Computed values

formula  space group  case  functional  remark  formation energy [eV/atom]  experiment
anhydrous magnesium sulfate  Cmcm, no. 63  -  GGA-PBEsol  -  -2.05  formation enthalpy = -1284.9 kJ/mol (298 K)
TiMoN2  P-6m2  -  r²SCAN  -  -1.08  -
ScAlO3  R3  R3 order with 50% unlike pairs  GGA-PBEsol  -  -3.31  -
MgZnF4  Cmmm  -  AM05  doubtful: it includes the strain energy of another functional's geometry  -2.81  -